First-principles data

KBa2Cu3P3 [P-6m2], wavelength: 633, thickness: 10
functional: PBEsol, for the best-conducting or the mean polarisation
Epl of the lowest plasmon mode (best-conducting or average polarization): 11.50 eV

monoclinic La2HgS2Br4 [C2/m, #12]
functional: DD-r2SCANH with spin-orbit coupling
calculated band gap: 4.05 eV

Ba3Ga2N4 [Pnna]
functional: r²SCAN
density ρ: 6.15 g cm⁻³
E_compound − E_competing phases: -21 meV per atom
cohesion energy: 4.16 eV atom⁻¹
experiment: density 6.148 g/cm³ (orthorhombic, calculated from X-ray cell)

Ba2YAsO6 [Fm-3m]
functional: PBEsol
net spin moment: 0.00 μ_B/atom

triclinic SbS2F7 [P1, #1]
functional: r2SCAN+D4
net spin moment: 0.00 μ_B/atom

Sr3OI3Cl [P-1]
functional: r²SCAN
net spin moment: 0.00 μ_B/atom

monoclinic PdICl [P21/c, #14]
functional: an independent-particle absorption spectrum (r2SCAN+rVV10, shifted to HSE06's gap)
IPA optical dielectric constant: 9.61
polarization anisotropy of the absorption onset: 0.03 eV
calculated absorption onset relative to the band gap: 0.03 eV

rhombohedral Li2Mg2In [R3m, #160]
functional: r²SCAN
density ρ: 2.99 g cm⁻³
E_compound − E_competing phases: 26 meV per atom
cohesion energy: 2.00 eV atom⁻¹
density of states at the Fermi level: 0.24 per eV per atom

monoclinic ordered K0.5Li1.5Se [C2/m, #12]
functional: HSE06
calculated band gap: 3.52 eV

orthorhombic K2Ga2As2O7 [Imm2, #44]
functional: r2SCAN+rVV10
ΔHf: -1.85 eV atom⁻¹

tetragonal Rb2Hg3Cl4 [I4/mmm, #139]
functional: r²SCAN
density ρ: 5.04 g cm⁻³
E_compound − E_competing phases: 125 meV per atom
cohesion energy: 2.08 eV atom⁻¹

hexagonal MgNiN [P-6m2, #187]
functional: PBEsol
atomic volume: 13.5 A^3/atom

orthorhombic TlIn2Cl3 [Cmcm, #63]
functional: r²SCAN
hole effective mass in the heaviest direction: 1.96 m0
valence-band DOS effective mass: 0.82 m0
energy separation to the next band at the valence band maximum: 1.43 eV
closest approach in energy of the top valence band to the next lower band around the VBM: 1.17 eV

rhombohedral NaScSe2 [R-3m, #166]
functional: r²SCAN
high-frequency dielectric constant: 6.34

AuSbAs [P213]
functional: r2SCAN+rVV10
atomic volume: 22.5 A^3/atom

rhombohedral SrHgO2 [R-3m, #166]
functional: r²SCAN
electron effective mass m*: 0.63 m0